{"compound": "Co2Ni intermetallic", "space_group": "Cm", "method": "PET-OMat-S (machine-learned potential)", "remark": "without LO-TO splitting", "ω_max(Γ) [cm^-1]": 286}
{"compound": "CoCuSi2As2", "space_group": "R3m", "method": "SevenNet-l3i5 (machine-learned potential)", "lowest optical phonon frequency at Γ (imaginary shown as negative) [cm^-1]": 58.40}